First-principles data

Within r2SCAN+rVV10, the band of the C-H stretch of CH bonded to two C and Hf (8 modes per cell) at the reacting site after the step Si-H* + Hf(MeCp)2Me(OMe) → Si-Hf(MeCp)2(OMe)* + CH4 on Si(100)-(2×1), with one H on each dimer atom (1.2 nm² cell) (remark: not checked against measurements; the product may have lower forms) is found to have an infrared intensity (per cell, field normal to the surface) of 3.4 km/mol.

The band of the bend of OH bonded to Si (mixed with the Si-O stretch of OH bonded to Si; the higher in wavenumber of 2 such; one mode per cell) at the reacting site before the step O-HfCl3* + iPrOH → O-HfCl2(OiPr)* + HCl (earlier: HfCl4 binds at O-H and loses Cl as HCl) on low-cristobalite SiO2(101) (single-silanol coverage: 4.9 nm⁻²) (computational cell 1.6 nm² in area) was studied in r2SCAN+rVV10 (remark: not checked against measurements), where its infrared intensity (per cell, field normal to the surface) equals 59 km/mol.